Task: estimate the DFT (PBEsol) result for Cu1 La1 Sr2 (No. 99).
Answer: compression modulus 22 GPa

Task: estimate the r2SCAN meta-GGA result for Rh1 Sr2 (No. 225).
Answer: compression modulus 34 GPa

Task: estimate the PET-OMAD-S (machine-learned potential) result for Al1 Au2 Zn1 (No. 8).
Answer: compression modulus 121 GPa

Task: estimate the DFT (PBEsol) result for Na6OPo2 (P-3m1).
Answer: compression modulus 24 GPa

Task: estimate the PET-MAD-S 1.6 (machine-learned potential) result for As2 Li3 Lu1 (No. 164).
Answer: compression modulus 58 GPa

Q: What does DFT (PBEsol) give for F1 La1 Te1 (No. 129)?
A: The compression modulus is 76 GPa.

Task: estimate the HSE06 hybrid DFT result for B4 Nb1 (No. 71).
Answer: compression modulus 260 GPa

Task: estimate the DFT (PBEsol) result for Ag1 Al1 Se4 Si1 (No. 82).
Answer: compression modulus 38 GPa

Task: estimate the DFT (PBEsol) result for Ca1 Pt2 Zn3 (No. 191).
Answer: compression modulus 117 GPa

Task: estimate the DFT (PBEsol) result for Cs1 F6 Na1 Zr1 (No. 149).
Answer: compression modulus 19 GPa

Task: estimate the DFT (PBEsol) result for ordered Ca2PI0.5Br0.5 (No. 10).
Answer: compression modulus 37 GPa

Q: What does DFT (PBEsol) give for Cu1 La1 Ni1 P2 (No. 119)?
A: The compression modulus is 111 GPa.